Simulation summary

At the r2SCAN meta-GGA level, an O atom (bonded to 4 In; 3.82 Å from the defect) at interstitial H (charge +1; as a hydroxyl; nearest metals Ga at 2.3 Å, Ga at 2.6 Å, In at 2.8 Å, In at 3.1 Å and In at 3.1 Å) in melt-quenched amorphous InGaZnO4 (quench rate 3 K/ps) (remark: such values missed their lab check; a learned potential made the glass) shows a quadrupole coupling C_Q of ¹⁷O of 2.99 MHz and a field-gradient asymmetry η of 0.36.
At the r2SCAN on r2SCAN+rVV10 geometries level, one NO molecule in SiO2 glass (at one cell's bottleneck, in a ring of 9 Si and 9 O atoms, centred 2.25 Å from the nearest atom of the undisturbed glass, closest contact O to O 2.51 Å) (remark: not checked against measurements; a learned potential made the glass; the search can miss sites where the gas takes an electron or reacts) shows a barrier to permeation (highest point of the easiest path through the glass, relative to the free gas) of 0.90 eV and a barrier to diffusion (highest point of the easiest path through the glass, relative to the lowest site) of 1.03 eV.